Calculated properties

At the DFT-r2SCAN level, Ag$_{6}$Al$_{5}$ (space group P$\bar{1}$) shows a silver 4d occupation number per atom of 9.8, an occupied Ag 4d band center relative to the Fermi level of -5.81 eV, an aluminum 3p occupation number per atom of 2.5 and an occupied Al 3p band center relative to the Fermi level of -4.07 eV.
At the r2SCAN+rVV10 level, NH$_{4}$H$_{2}$PO$_{2}$ (space group Cmme) shows a nitrogen 2p occupation number per atom of 4.3, an occupied N 2p band center relative to the valence band maximum of -6.61 eV, a hydrogen 1s occupation number per atom of 0.7, an occupied H 1s band center relative to the valence band maximum of -5.55 eV, a phosphorus 3p occupation number per atom of 1.9 and an occupied P 3p band center relative to the valence band maximum of -4.87 eV.
According to r2SCAN+rVV10, C$_{19}$H$_{38}$O$_{7}$ (space group P1) has a carbon 2p occupation number per atom of 2.9, an occupied C 2p band center relative to the valence band maximum of -4.31 eV, a hydrogen 1s occupation number per atom of 0.6, an occupied H 1s band center relative to the valence band maximum of -5.13 eV, an oxygen 2p occupation number per atom of 4.9 and an occupied O 2p band center relative to the valence band maximum of -4.18 eV.
According to DFT-r2SCAN, Y$_{2}$NiAu$_{3}$Al$_{4}$ (space group P$\bar{4}$m2) has an aluminum 3p occupation number per atom of 2.5 and an occupied Al 3p band center relative to the Fermi level of -3.26 eV.
According to DFT-r2SCAN, Sc$_{3}$Rh$_{3}$Ga$_{8}$ (space group Immm) has a gallium 4p occupation number per atom of 2.3 and an occupied Ga 4p band center relative to the Fermi level of -3.52 eV.
At the r2SCAN+rVV10 level, C$_{11}$H$_{11}$BrS$_{3}$Si (space group P$\bar{1}$) shows a silicon 3p occupation number per atom of 1.9, a carbon 2p occupation number per atom of 3.2, a hydrogen 1s occupation number per atom of 0.6, an occupied H 1s band center relative to the valence band maximum of -4.90 eV, a sulfur 3p occupation number per atom of 3.9 and an occupied S 3p band center relative to the valence band maximum of -4.02 eV.
At the DFT-r2SCAN level, Sr$_{2}$Rh$_{3}$PdGe$_{4}$ (space group P$\bar{4}$m2) shows a rhodium 4d occupation number per atom of 8.5, an occupied Rh 4d band center relative to the Fermi level of -2.67 eV, a palladium 4d occupation number per atom of 9.3, an occupied Pd 4d band center relative to the Fermi level of -3.75 eV, a germanium 4s occupation number per atom of 1.5 and an occupied Ge 4s band center relative to the Fermi level of -9.03 eV.
At the r2SCAN+rVV10 level, Tl$_{3}$BeCl$_{5}$ (space group I4/mcm) shows a thallium 6s occupation number per atom of 1.9, an occupied Tl 6s band center relative to the valence band maximum of -2.99 eV, a thallium 6p occupation number per atom of 0.7, a chlorine 3p occupation number per atom of 5.4 and an occupied Cl 3p band center relative to the valence band maximum of -2.08 eV.
At the r2SCAN+rVV10 level, HgIrBr$_{6}$ (space group C2/m) shows a mercury 5d occupation number per atom of 10, an occupied Hg 5d band center relative to the Fermi level of -6.32 eV, an iridium 5d occupation number per atom of 7.4, an occupied Ir 5d band center relative to the Fermi level of -2.98 eV, a bromine 4p occupation number per atom of 5.3 and an occupied Br 4p band center relative to the Fermi level of -2.44 eV.
At the DFT-r2SCAN level, La$_{3}$Ag$_{2}$Au$_{9}$ (space group Immm) shows a lanthanum 5d occupation number per atom of 2.1, an occupied La 5d band center relative to the Fermi level of -3.01 eV, a lanthanum 4f occupation number per atom of 0.2, an occupied La 4f band center relative to the Fermi level of -2.47 eV, a silver 4d occupation number per atom of 9.8 and an occupied Ag 4d band center relative to the Fermi level of -4.79 eV.
At the DFT-r2SCAN level, CrZn$_{6}$ (space group Fm$\bar{3}$m) shows a chromium 3d occupation number per atom of 5.6, an occupied Cr 3d band center relative to the Fermi level of -1.79 eV, a zinc 3d occupation number per atom of 10 and an occupied Zn 3d band center relative to the Fermi level of -7.55 eV.
According to DFT-r2SCAN, ErBi$_{2}$O$_{4}$Cl (space group P4/mmm) has an oxygen 2p occupation number per atom of 5.0, an occupied O 2p band center relative to the valence band maximum of -2.34 eV, a chlorine 3p occupation number per atom of 5.6 and an occupied Cl 3p band center relative to the valence band maximum of -2.04 eV.
At the DFT-r2SCAN level, LaY$_{4}$Au$_{5}$ (space group P4/mmm) shows a gold 5d occupation number per atom of 9.6 and an occupied Au 5d band center relative to the Fermi level of -5.00 eV.
According to r2SCAN+rVV10, NaTlPaCl6 (space group P-31c) has a thallium 6s occupation number per atom of 2.0, an occupied Tl 6s band center relative to the valence band maximum of -4.87 eV, a thallium 6p occupation number per atom of 0.7, a protactinium 6d occupation number per atom of 2.1, a protactinium 5f occupation number per atom of 1.8 and an occupied Pa 5f band center relative to the valence band maximum of -1.58 eV.
According to r2SCAN+U, Ni3B7O13Cl (space group F-43c) has a nickel 3d occupation number per atom of 8.2, an occupied Ni 3d band center relative to the valence band maximum of -2.59 eV, a boron 2p occupation number per atom of 1.0, an occupied B 2p band center relative to the valence band maximum of -5.65 eV, an oxygen 2p occupation number per atom of 5.0 and an occupied O 2p band center relative to the valence band maximum of -3.49 eV.
At the DFT-r2SCAN level, La$_{3}$Pd$_{2}$ZnIn$_{3}$ (space group P$\bar{6}$2m) shows a zinc 3d occupation number per atom of 9.9, an occupied Zn 3d band center relative to the Fermi level of -7.56 eV, an indium 5s occupation number per atom of 1.2, an occupied In 5s band center relative to the Fermi level of -5.46 eV, an indium 5p occupation number per atom of 2.3 and an occupied In 5p band center relative to the Fermi level of -2.12 eV.
At the r2SCAN+rVV10 level, Cs$_{2}$KSn$_{2}$Br$_{7}$ (space group I4/mmm) shows a cesium 5p occupation number per atom of 6.0, an occupied Cs 5p band center relative to the valence band maximum of -9.11 eV, a potassium 3p occupation number per atom of 6.0, an occupied K 3p band center relative to the valence band maximum of -15.17 eV, a tin 5s occupation number per atom of 1.9 and an occupied Sn 5s band center relative to the valence band maximum of -6.09 eV.
According to DFT-r2SCAN, CaThRh$_{4}$ (space group F$\bar{4}$3m) has a thorium 6d occupation number per atom of 3.0, an occupied Th 6d band center relative to the Fermi level of -2.62 eV, a thorium 5f occupation number per atom of 0.6, an occupied Th 5f band center relative to the Fermi level of -1.84 eV, a rhodium 4d occupation number per atom of 8.3 and an occupied Rh 4d band center relative to the Fermi level of -2.43 eV.
At the r2SCAN+rVV10 level, C$_{8}$H$_{9}$NO$_{3}$ (space group P$\bar{1}$) shows a nitrogen 2p occupation number per atom of 3.7 and an occupied N 2p band center relative to the valence band maximum of -6.14 eV.
At the DFT-r2SCAN level, Y$_{6}$TeO$_{12}$ (space group R$\bar{3}$) shows an oxygen 2p occupation number per atom of 5.0 and an occupied O 2p band center relative to the valence band maximum of -1.75 eV.
At the r2SCAN+U level, NaPu(PO4)2 (space group #12) shows a plutonium 6d occupation number per atom of 1.5, an occupied Pu 6d band center relative to the valence band maximum of -4.51 eV, a plutonium 5f occupation number per atom of 4.6, an occupied Pu 5f band center relative to the valence band maximum of -2.40 eV, a phosphorus 3p occupation number per atom of 1.0 and an occupied P 3p band center relative to the valence band maximum of -5.03 eV.
At the r2SCAN+rVV10 level, C$_{5}$H$_{8}$FNO$_{2}$ (space group P2$_{1}$2$_{1}$2$_{1}$) shows a nitrogen 2p occupation number per atom of 3.6, an occupied N 2p band center relative to the valence band maximum of -6.72 eV, a fluorine 2p occupation number per atom of 5.4 and an occupied F 2p band center relative to the valence band maximum of -4.58 eV.
According to r2SCAN+rVV10, C6H4Br2O (space group P21/c) has a carbon 2p occupation number per atom of 2.7, an occupied C 2p band center relative to the valence band maximum of -4.77 eV, a hydrogen 1s occupation number per atom of 0.6, an occupied H 1s band center relative to the valence band maximum of -6.19 eV, an oxygen 2p occupation number per atom of 4.7 and an occupied O 2p band center relative to the valence band maximum of -5.37 eV.
According to DFT-r2SCAN, Eu2AlTiO6 (space group #14) has a europium 5d occupation number per atom of 1.0, an occupied Eu 5d band center relative to the Fermi level of -4.78 eV, a europium 4f occupation number per atom of 6.6, an occupied Eu 4f band center relative to the Fermi level of -0.73 eV, an aluminum 3p occupation number per atom of 0.6 and an occupied Al 3p band center relative to the Fermi level of -5.99 eV.